Simulation summary

crystal, case, functional, remark, core-level C 1s binding-energy shift (relative to C bonded to 3 H and C in gaseous Hf(NEt2)4) [eV]
α-cristobalite SiO₂(101) surface with 4.9 single silanol groups per nm², "C atom (in C16H41HfN4; bonded to 3 H and C; 2.5 Å above the adsorbate-free surface's top heavy atom) of reacted Hf(NEt2)4 (turned into C16H41HfN4 (with H from the slab, on O)), adsorption density 0.61 nm⁻²", PBEsol ΔSCF on r2SCAN+rVV10 geometries, not checked against measurements; other products may be lower, 0.58